First-principles data

Within derived from the RPA on formation and cohesion (on PBEsol's orbitals), Li2AuGa (space group F-43m) is found to have a formation energy per Li atom by the RPA of -0.97 eV. Within derived from the RPA on formation and cohesion (on PBEsol's orbitals), rhombohedral GaGeLi8 (space group #166) is found to have a formation energy per Li atom by the RPA of -0.31 eV. Within derived from the RPA on formation and cohesion (on PBEsol's orbitals), rhombohedral GeLi2Ni (space group #166) is found to have a formation energy per Li atom by the RPA of -0.74 eV. Within derived from the RPA on formation and cohesion (on PBEsol's orbitals), Heusler LiNi2Sn is found to have a formation energy per Li atom by the RPA of -1.20 eV. tetragonal lithium monosilicide (space group #88) was studied in derived from the RPA on formation and cohesion (on PBEsol's orbitals), where its formation energy per Li atom by the RPA equals -0.39 eV. tetragonal AgLi2Sn2 (space group #141) was studied in derived from the RPA on formation and cohesion (on PBEsol's orbitals), where its formation energy per Li atom by the RPA equals -0.85 eV.